DFT results

MgGaSiAs₃ (P222₁, No. 17) | HSE06 hybrid DFT | theoretical band gap 1.8 eV
Hg₃Mo₈Se₁₆ (R3̄m, No. 166) | r2SCAN+rVV10 | theoretical band gap 1.2 eV